MoCl5 adsorbed on a full inhibitor layer of octylphosphonic acid (bound by OctPO3H2 + OH* → PC8H18O3* + H2O; 4.1 per nm²), less one molecule per cell, on a-SiO2 with a surface OH coverage of 4.1 per nm² (1.45 nm² supercell, gas pressure 10 Pa) was studied in transition-state theory on HSE06-D3(BJ)//r²SCAN+rVV10 (remark: not checked against measurements; one patch of a glass that a learned potential made; the reference layer relaxed to a lower form; the slab has a lower form; with estimated vibrations), where its lg θ_eq for molecular adsorption at 400 °C, with no reactions considered equals -7.0.
The reaction CH3O3S* → CH3O2S* + O* at a full inhibitor layer of methanesulfonic acid (bound by MeSO3H → CH3SO3* + ½ H2; 5.6 per nm²) on bare TiN(100) (1.78 nm² cell) was studied in r²SCAN+rVV10, where its S–O separation at the saddle point for the bond that breaks equals 2.25 Å, its minimum possible magnitude of the transition state's imaginary frequency equals 237 cm^-1 and its zero-point vibrational energy correction to the reaction barrier equals -0.09 eV.